Simulation summary

When hexagonal CsNiCl₃ (space group P6₃/mmc, no. 194) is calculated with PBEsol, the maximum local spin moment is 1.414 Bohr magnetons. In the lab, it shows an ordered moment of 1.04 μB (for Ni, neutron scattering). When a two-dimensional crystal of monoclinic MnFeCl₄ (space group C2/m, no. 12) (2 layers) is calculated with rev-vdW-DF2+U, the maximum local spin moment is 4.615 Bohr magnetons.